{"formula": "CaSn₂O₃", "sg": "Pnma, no. 62", "xc": "HSE06", "Heyd–Scuseria–Ernzerhof (HSE06) bulk modulus B [GPa]": 40, "shear modulus calculated with the HSE06 hybrid functional [GPa]": 24, "modulus of elasticity (HSE06) [GPa]": 61}
{"formula": "4H-SnSe2", "sg": "P63mc", "case": "(0001) surface", "xc": "r²SCAN+rVV10", "electron affinity (semilocal DFT) [eV]": 5.61, "ionization potential (semilocal DFT) [eV]": 6.05, "measured": "SnSe2 (P-3m1): electron affinity = 5.18 eV (n-type)"}
{"formula": "ordered MgTe₀.₅Se₀.₅", "sg": "R3m, no. 160", "case": "Liᵢ", "xc": "r²SCAN+rVV10", "effective volume of one added lithium atom [Å3]": 10.9, "ΔM_tot of the cell on adding one Li atom [Bohr magnetons]": 0.00}
{"formula": "PbZrO4", "sg": "P21212", "xc": "r2SCAN", "V/N [Å3/atom]": 12.8}
{"formula": "(001)-oriented NbWNi₆ surface", "sg": "Pmm2, no. 25", "xc": "PET-MAD, on structures that it relaxed and DFT didn't", "remark": "on the first side of (001), with the saddle 0.76 eV below the gas", "activation energy for dissociative chemisorption of H₂S(g) (ML potential energies and geometries) [eV]": 0.00}
{"formula": "(101)-oriented BaTb₂PdO₅ surface", "sg": "P4/mbm, no. 127", "xc": "r2SCAN", "surface energy γ [J m⁻²]": 1.36}
{"formula": "CuCdIn₄", "sg": "P4/mcc, no. 124", "xc": "r²SCAN+rVV10", "equilibrium crystal shape (ECS) elongation": 1, "degree of flatness of the equilibrium particle shape": 1.02, "Wulff area fraction of the main facet family [%]": 26, "average surface energy of the equilibrium crystal shape [J m⁻²]": 0.698, "energy of formation of a 5 nm nanocrystal [eV per atom]": 0.115, "ECS sphericity": 0.96}
{"formula": "CaB2C6", "sg": "Cmcm", "xc": "r2SCAN", "ΔHf [eV per atom]": -0.20}
{"formula": "SiNF", "sg": "Pmn2₁, no. 31", "xc": "r²SCAN+rVV10", "ΔHf [eV per atom]": -2.21}
{"formula": "TbPO4", "sg": "P21/c", "xc": "r2SCAN", "ρ [g/cm3]": 6.16, "energy relative to competing phases [meV atom⁻¹]": 29}
{"formula": "(101̄0)-oriented MoRu₃ surface", "sg": "P6₃/mmc, no. 194", "xc": "r2SCAN", "surface energy γ [J m⁻²]": 2.73}
{"formula": "(103)-oriented LaMgNi₂ surface", "sg": "Pnma, no. 62", "case": "non-spin-polarized", "xc": "r2SCAN", "surface energy γ [J m⁻²]": 1.06}
{"formula": "CuGeAsSe", "sg": "R3m, no. 160", "xc": "HSE06+D3", "ΔHf [eV per atom]": -0.18}
{"formula": "Mg₃Nb₆O₁₁", "sg": "P3̄m1, no. 164", "xc": "r²SCAN+rVV10", "ρ [g/cm3]": 5.70, "energy relative to competing phases [meV atom⁻¹]": -10, "cohesion energy [eV per atom]": 6.60}
{"formula": "ordered Mg₀.₂₅Hg₀.₇₅Te", "sg": "P4̄3m, no. 215", "xc": "r²SCAN+rVV10", "calculated VBM–CBM gap [eV]": 0.37}
{"formula": "VP4", "sg": "C2/c", "xc": "HSEsol", "calculated smallest direct gap [eV]": 1.16, "ρ [g/cm3]": 3.59, "energy relative to competing phases [meV atom⁻¹]": -65}